First-principles data

Formula & Symmetry & Functional & ⟨dNN⟩ (Zr site, 4-fold coordination) [Å] \\
\hline
ZrAl₂ZnN₄ & Pm, no. 6 & r2SCAN & 2.056 \\